DFT results

formula & symmetry & method & absorptive part ε$_{2}$ of the interband dielectric function averaged from 800 to 2500 nm \\
\hline
SrMgAgSi2 & I-4m2 & r²SCAN & 7.2 \\